Computed values

Nb3Si5C8 (#156), N on the C site (N_{C}) (site 4 of 8), 12.5% N by HSEsol -> density of states within about 0.4 eV of the Fermi level 0.307 states/eV per atom